Simulation summary

Task: estimate the r²SCAN result for CaScRh$_2$ (P4/mmm) (fixed CaYRh$_2$ cell).
Answer: isotropically averaged Drude plasma energy 5.341 eV, unscreened plasma energy in the basal plane 5.424 eV, ω$_p$ ∥ c 5.171 eV, direction-averaged resistivity scaling figure of merit (ρ$_{0λ}$) 13.82 10⁻¹⁶ Ω m², ab-plane ρ × λ 13.49 10⁻¹⁶ Ω m² and c-axis resistivity–mean free path product 14.53 10⁻¹⁶ Ω m²

Q: What does HSE06 give for Mg$_3$Zn$_2$O$_5$ (C2/m) (biaxial ε$_∥$ = +1.5%, (010) plane)?
A: The atomic volume is 9.7 Å^3/atom.

Q: What does PET-OMAD-S (machine-learned potential) give for TiMoN$_2$ (P-6)?
A: The bulk modulus B$_0$ is 280 GPa.

Q: What does PET-OMAD-S+D3(BJ) (machine-learned potential) give for ZrSn$_2$S$_2$Se$_4$ (C2/m) (at 2 gigapascals)?
A: The atomic volume is 21.8 Å^3/atom.

Q: What does LDA give for TiNbGe$_2$As$_2$ (P4mm)?
A: The density of states within about 0.4 eV of the Fermi energy is 0.301 states/eV per atom.

Q: What does r²SCAN give for K$_2$LiAlH$_6$ (Fm-3m) (at 1.5 gigapascals)?
A: The min. optical phonon freq. at Γ (imag. as negative) is 164.3 cm⁻¹, the mean electronic dielectric constant ε$_∞$ is 3.303, the n$_{avg}$ (long-wavelength limit, mean over directions) is 1.817 and the Δn (n$_e$ − n$_o$) is 0.000.

Q: What does PBEsol give for V$_3$Pd (Cmmm) (remark: without LO-TO splitting)?
A: The maximum zone-center phonon frequency (no LO-TO splitting) is 276 cm⁻¹.

Q: What does TM give for La2ScIn3Te6 (Cm)?
A: The orientationally averaged effective hole mass (harmonic average) is 0.257 mₑ.